DFT results

| Formula | Functional | Remark | Allen-Feldman thermal conductivity (600 K) [W/(m K)] |
|---|---|---|---|
| a-HfGeSiOx (Hf:Ge:Si = 58:30:12) | r2SCAN+rVV10 | a learned potential made the glass; this method failed its lab check; its conductivities tend to be low | 0.763 |